Computed values

crystal; symmetry; case; method; remark; result
trigonal Ba2PbTi3O9 (barium lead titanium oxide); No. 164; -; PBEsol; -; "hole mass (harmonic mean over directions) 0.792 m_e; shear modulus (Hill average) 109.3 GPa; Young's modulus (Hill average) 273.7 GPa; elastic constant C11 335.4 GPa; elastic constant C12 110.8 GPa"
Zr2Br5Cl3; P1; +1.2% biaxial strain in the (010) plane; GLLB-SC; doubtful; hole mass (harmonic mean over directions) 1.857 m_e
trigonal ordered Mg0.5Zn0.5O; No. 156; (0001) biaxial strain, ε = +0.8%; PBE; -; "hole mass (harmonic mean over directions) 0.899 m_e; energy relative to the unstrained cell 0.985 meV/atom; mean in-plane stress, positive in tension 1.552 GPa"
hexagonal NaZnCO3F; No. 187; P = 2 GPa; vdW-DF-cx; doubtful; hole mass (harmonic mean over directions) 2.503 m_e
CsKGe2Br6; Pm; -; LDA; doubtful; hole mass (harmonic mean over directions) 2.552 m_e
rhombohedral LaSb5O12; No. 166; (0001) biaxial strain, ε = +1.2%; revPBE; doubtful; hole mass (harmonic mean over directions) 2.626 m_e
rhombohedral CoAlO3 (cobalt aluminum oxide); No. 148; -; MS2; doubtful; hole mass (harmonic mean over directions) 3.881 m_e
tetragonal HfWO5 (hafnium tungsten oxide); No. 107; P = 6 GPa; LAK; doubtful; hole mass (harmonic mean over directions) 1.624 m_e
hexagonal ordered Ge0.5Si0.5O2; No. 173; -; PBEsol; -; hole mass (harmonic mean over directions) 2.105 m_e
tetragonal ordered PbZr0.5Hf0.5O3; No. 123; -; PBEsol; doubtful; hole mass (harmonic mean over directions) 1.587 m_e
BaSrHf2O6; P4/mmm; +1% uniaxial strain along [001], other dimensions held; SCAN; doubtful; hole mass (harmonic mean over directions) 1.276 m_e
triclinic ordered MgSe0.75S1.25; No. 1; -; r2SCAN+D3(BJ)-ATM; doubtful; hole mass (harmonic mean over directions) 0.465 m_e